First-principles data

## a-HfO$_{2}$ with an OH site density of 6.7 sites/nm², reaction GaCl3 → GaCl2* + Cl*, slab cell with a surface area of 1.19 nm²
r2SCAN+rVV10 results
remark: one patch of a glass that a learned potential made
transition-state Bader charge of the reacting Hf atom: 2.69 e
transition-state Bader charge of the reacting O atom: -1.31 e
transition-state Bader charge of the reacting Ga atom: 1.77 e
transition-state Bader charge of the reacting Cl atom: -0.63 e

## bare W(110), HfCl4 adsorbed on a full inhibitor layer of 1-octanethiol (bound by OctSH → C8H17S* + ½ H2; 6.1 per nm²), 1.48 nm² cell
rev-vdW-DF2//r2SCAN+rVV10 results
remark: not checked against measurements
molecular ΔE$_{ads}$ (negative for binding): -0.26 eV

## clean (100)-oriented TiN surface, reaction [C4H9S]* + Mo(CO)6 → [C4H9S]Mo(CO)5* + CO at a full inhibitor layer of butanethiol (bound by BuSH → C4H9S* + ½ H2; 5.6 per nm²), less one molecule per cell,, 1.78 nm² supercell, gas pressure 10 Pa
transition-state theory on r2SCAN+rVV10 results
remark: not checked against measurements; an unconfirmed saddle; the reference layer relaxed to a lower form; with estimated vibrations
log10 of the net rate per site in s⁻¹ at 150 °C, ignoring competing reactions: -28.5
log10 of the net rate per site in s⁻¹ at 250 °C, ignoring competing reactions: -23.4
log10 of the net rate per site in s⁻¹ at 350 °C, ignoring competing reactions: -19.9

## clean Cu(111), tricarbonyl(trimethylenemethane)ruthenium adsorbed on a full inhibitor layer of imidazole (bound by imidazole → C3H3N2* + ½ H2; 6.1 per nm²), less one molecule per cell,, slab cell with a surface area of 1.48 nm²
r2SCAN+rVV10 results
nearest-neighbor distance from the molecule's O to inhibitor H: 2.40 Å
Δz of the precursor's Ru from the undisturbed layer's top heavy atom, positive above it: 2.4 Å
Q$_{Bader}$(adsorbate): -0.04 e

## a-SiO$_{2}$ with an OH site density of 4.1 sites/nm², dicarbonyl(cyclopentadienyl)(ethyl)ruthenium adsorbed on a full inhibitor layer of bis(dimethylamino)dimethylsilane (bound by SiMe2(NMe2)2 + H* → SiC4H12N* + C2H7N; 2.1 per nm²), slab cell with a surface area of 1.45 nm²
r2SCAN+rVV10 results
remark: not checked against measurements; one patch of a glass that a learned potential made; the slab has a lower form
molecular ΔE$_{ads}$ (negative for binding): -0.78 eV

## clean Ru(0001), reaction Ru(tmm)(CO)3 → C7H5O3Ru* + H* (by C-H scission; Ru(tmm)(CO)3 = tricarbonyl(trimethylenemethane)ruthenium) at a full inhibitor layer of pinacolborane (bound by HBpin → BC6H12O2* + ½ H2; 2.5 per nm²), slab cell with a surface area of 1.57 nm²
r2SCAN+rVV10 results
remark: the inhibitors move aside, over an unknown barrier
transition-state Bader charge of the reacting Ru atom: 0.15 e
transition-state Bader charge of the reacting C atom: -0.38 e
transition-state Bader charge of the reacting H atom: -0.01 e